Simulation summary

| Formula | Space group | Case | Functional | Remark | Result |
|---|---|---|---|---|---|
| tungsten monocarbide | P-6m2 | one Br atom captured by the W monovacancy, Br coordinated by 6 C and 2 W, vacancy formation energy included, Br referenced to Br2 gas and removed W to elemental W | RPBE on rescaled r2SCAN geometries | not checked against measurements | solution energy without ZPE correction 9.33 eV; heat of solution with the ZPE correction calculated in r2SCAN 9.34 eV |
| tantalum diboride | P6/mmm | Sb substitutional on Ta (Sb_Ta) | optB86b-vdW on r2SCAN geometries | not checked against measurements | solution energy of Sb relative to bulk Sb and bulk Ta 7.19 eV |
| an extra Mo atom in amorphous ZrO2 | - | charge +5, Fermi level at mid-gap, mean over cells' lowest sites | r²SCAN | not checked against measurements; a learned potential made the glass | E_sol (ref. bulk Mo) -0.25 eV; E_sol (ref. free Mo atom) -5.86 eV |
| an extra Zr atom in amorphous HfO2 | - | charge +1, Fermi level at mid-gap, mean over cells' lowest sites | DD-PBE0 on r2SCAN geometries | not checked against measurements; a learned potential made the glass; charge or spin leaves the guest in some cells | E_sol (ref. free Zr atom) -6.27 eV |
| an extra Ge atom in phosphosilicate glass with one P to eight Si | - | charge +2, Fermi level at mid-gap, mean over cells' lowest sites | r2SCAN+rVV10 on r2SCAN geometries | not checked against measurements; the glass is a bond-switching model | E_sol (ref. bulk Ge) 2.75 eV; E_sol (ref. free Ge atom) -1.31 eV |
| WSi2 | I4/mmm | Cd on W's site, rich limits set by the pure elements or spontaneous vacancies, ignoring other compounds | PBEsol on r2SCAN geometries | not checked against measurements; may not be converged with the cell's size | solution energy of Cd under W-rich conditions, relative to bulk Cd 4.68 eV; solution energy of Cd under Si-rich conditions, relative to bulk Cd 3.34 eV |
| niobium diboride | P6/mmm | K substitutional on Nb (K_Nb) | r²SCAN | not checked against measurements; the ideal crystal is unstable in this method | solution energy of K relative to bulk K and bulk Nb 5.33 eV |
| interstitially incorporated Rh in amorphous Al2SiO5 | - | in charge state -1, E_F = (E_VBM + E_CBM)/2, averaged over the most favourable site per cell | DD-PBE0 on r2SCAN geometries | not checked against measurements; a learned potential made the glass | E_sol (ref. free Rh atom) -0.14 eV |
| titanium disilicide | Cmcm | one Ar atom captured by the Si monovacancy, Si vacancy plus Ar, lowest of the inequivalent sites, 4 Ti and 8 Si around it, vacancy formation energy included, Ar relative to Ar gas, removed Si relative to pure Si | RPBE on rescaled r2SCAN geometries | not checked against measurements | solution energy without ZPE correction 7.01 eV; heat of solution with the ZPE correction calculated in r2SCAN 7.05 eV |
| Ta2AlC | P63/mmc | interstitial N atom (N_i), ground-state configuration, N adjacent to 3 Al and 2 Ta, N2 gas as the N reservoir | r2SCAN+rVV10 on rescaled r2SCAN geometries | not checked against measurements | solution energy without ZPE correction -1.74 eV; heat of solution with the ZPE correction calculated in r2SCAN -1.71 eV |
| titanium diboride | P6/mmm | Zr substitutional on Ti (Zr_Ti), chemical potentials bounded by the elemental phases or spontaneous vacancy formation, competing compounds not considered | r²SCAN | not checked against measurements; may not be converged with the cell's size | solution energy of Zr under Ti-rich conditions, relative to bulk Zr 0.75 eV; solution energy of Zr under B-rich conditions, relative to bulk Zr -2.61 eV |
| rhodium monosilicide | Pnma | Sb substitutional on Rh (Sb_Rh) | r²SCAN | not checked against measurements | solution energy of Sb relative to bulk Sb and bulk Rh 4.25 eV |